Calculated properties

| crystal | space group | system | experiment | functional | remark | result |
|---|---|---|---|---|---|---|
| S₆Se₂Sn₃Ta | - | neutral vacant S site (site 6 of 6) in a sheet, supercell size: 36 atoms, reference: pure elements | - | GGA-PBEsol | - | formation energy 1.9 eV |
| ordered Cd₀.₅Zn₀.₅SnO₂ | Pm, monoclinic | - | - | HSE06+D3(BJ) | - | calculated widest gap near the Fermi level 1.304 eV; calculated gap between filled and empty levels 1.304 eV |
| calcium orthovanadate | C2/m, monoclinic | Te at the Ca position (site 2 of 2), 1/12 substitution | undoped Ca3V2O8 (R3c): optical gap 3.5 eV (fundamental absorption boundary, optical absorption) | DSH | - | calculated widest gap near the Fermi level 3.191 eV; calculated gap between filled and empty levels 3.191 eV; net spin moment of the cell 2 μB |
| V₆IrAl intermetallic | Pm3̄, cubic | Ag at the Ir position, 1/4 substitution | - | PET-OMat-S (machine-learned potential) | - | substitution energy 3.1 eV |
| Y₂Pt₃Cu intermetallic | P6₃/mmc, hexagonal | (101̄0) facet, d_slab = 4.7 Å | - | GGA-PBEsol | - | density of states within about 0.2 eV of the Fermi level 0.709 states/eV per atom |
| AtNTh | P4/nmm, tetragonal | sheet, number of layers: 2 | - | r2SCAN+D3(BJ) | - | cleavage energy 0.3 J/m² |
| (010) Pb₄Se₄SnTe surface | Cm, monoclinic | d_slab = 8.7 Å | - | HSE06 | - | mean distance to the nearest neighbour 2.851 Å; distance between the film's outermost nuclei 6.949 Å; shortest distance between two atoms 2.755 Å |
| Ge₂I₆Sr | - | neutral vacant I site (next to 3 Ge) in a sheet, cell size N_atoms = 27 | - | GGA-PBEsol | - | height between the outermost atoms 3.709 Å; mean outward shift of the defect site's first shell of neighbours -0.141 Å; largest shift of a host atom 0.288 Å |
| HfCo₄As₂ (hafnium cobalt arsenide) | P4₂/mnm, tetragonal | (100) facet, d_slab = 7.0 Å | - | r²SCAN | doubtful | work function 4.7 eV |
| Nb₃Ag₂ intermetallic | I4/mmm, tetragonal | (110) facet, d_slab = 4.7 Å | - | HSE06 | - | calculated band gap 0.0 eV |
| Ti₂VMoC₄ (titanium vanadium molybdenum carbide) | R3m, rhombohedral | - | - | r2SCAN+SOC | doubtful: it includes the strain energy of another functional's geometry | formation energy -0.7 eV per atom |
| Tl₂Se₅ (thallium selenide) | C2/m, monoclinic | (010) facet, d_slab = 12.3 Å | - | WC | doubtful: it includes the strain energy of another functional's geometry | surface energy 0.2 J/m² |